First-principles data

We ran HSE06 on Ag2HgSnS4 (Pc) and found that its calculated lowest direct bandgap is 1.18 eV. In experiments on Ag2HgSnS4 (wurtzite-stannite, Pmn21), the band gap is 1.32 eV.

When NbSe2Br2 (#12) is calculated with HSE06, the calculated E_gap is 1.73 eV.

We ran PBE on PbI2 (#156) and found that its calculated lowest direct bandgap is 2.55 eV. As measured, PbI2 (P-3m1) has a band gap of 2.55 eV.

We ran DD-r2SCANH with spin-orbit coupling on Rb2NiCl6 (P63mc) and found that its E_g^dir − E_g (DD-r2SCANH) is 0.10 eV.